{"compound": "gaseous CCl2CH", "method": "ωB97M-V//ωB97X-D3(BJ)", "remark": "not checked against measurements", "adiabatic ionization energy (rearranged cation) [eV]": 8.32}
{"compound": "gaseous Re(OH)4", "system": "name: tetrahydroxorhenium", "method": "ωB97M-V//ωB97X-D3(BJ)", "remark": "not checked against measurements", "ionization energy (adiabatic) [eV]": 7.22, "vertical electron affinity EA_v [eV]": 1.10}
{"compound": "gaseous PI3", "system": "name: phosphorus triiodide", "method": "CCSD(T)//ωB97X-D3(BJ)", "remark": "not checked against measurements", "ionization energy (adiabatic) [eV]": 8.67, "vertical electron affinity EA_v [eV]": 1.08, "electron affinity (adiabatic) [eV]": 2.00, "vertical detachment energy of the anion [eV]": 2.91}
{"compound": "gaseous BHBr2", "system": "name: dibromoborane", "method": "r2SCAN-D4//ωB97X-D3(BJ)", "ionization energy (adiabatic) [eV]": 10.33}